DFT results

compound & space group & method & result \\
\hline
CsHP2O6 & P-1 & r²SCAN with spin–orbit coupling & valence-band spin splitting 0.00 meV; valence-band spin-splitting coefficient α 0.00 eV Å; conduction-band spin splitting Δ$_{c}$ 0.00 meV; spin-splitting coefficient α for conduction electrons 0.00 eV Å \\
orthorhombic C$_{5}$H$_{9}$NO$_{2}$ & P2$_{1}$2$_{1}$2$_{1}$ & r²SCAN with spin–orbit coupling & valence-band spin splitting 0.00 meV; conduction-band spin splitting Δ$_{c}$ 0.00 meV \\
tetragonal Tl$_{4}$TeCl$_{2}$ & I$\bar{4}$2d & r²SCAN with spin–orbit coupling & valence-band spin splitting 0.00 meV; conduction-band spin splitting Δ$_{c}$ 40 meV \\
SnGeO4 & I41md & r²SCAN with spin–orbit coupling & valence-band spin splitting 0.00 meV; conduction-band spin splitting Δ$_{c}$ 0.00 meV \\